Calculated properties

transition-state theory on rev-vdW-DF2//r2SCAN+rVV10 (no better than guessing on published processes) run on pair of bare W(110) and, as its reference, amorphous SiO2 with 4.1 OH/nm², initial uptake of (1-ethyl-1,4-cyclohexadiene)(ethylbenzene)ruthenium with no inhibitor, precursor at 10 Pa (remark: this method missed its lab check on sticking probabilities; first steps on ideal surfaces, not a film's selectivity; one patch of a glass that a learned potential made; the limits are for a further step that takes 1 s or no time; the reference surface relaxed to a lower form; the slab has a lower form; this approach missed its lab check on selectivity; uptake on SiO2 is rough; uptake on W(110) may be too high) finished: lower limit of log10 of the uptake-rate ratio W(110)/SiO2 at 150 °C = 0.5, lower limit of log10 of the uptake-rate ratio W(110)/SiO2 at 250 °C = 1.4, lower limit of log10 of the uptake-rate ratio W(110)/SiO2 at 350 °C = 2.1, orders of magnitude by which uptake on W(110) is faster than on SiO2 at 150 °C, upper limit = 6.6, orders of magnitude by which uptake on W(110) is faster than on SiO2 at 250 °C, upper limit = 9.2, orders of magnitude by which uptake on W(110) is faster than on SiO2 at 350 °C, upper limit = 9.3